{"formula": "GaN (gallium(III) nitride)", "case": "H in an interstitial position, charge 0, spin 1/2, about C3v symmetry, nucleus: Ga with 4 N at 1.95 to 1.98 Å and 1 H at 2.05 Å, 2.05 Å from the atom with the most spin, mean of 3 alike", "xc": "DD-PBE0 on HSE06 geometries", "remark": "this charge is never the stable one", "⁶⁹Ga quadrupole coupling constant [MHz]": 5.49, "net spin within the atom's Voronoi cell [electrons]": 0.000}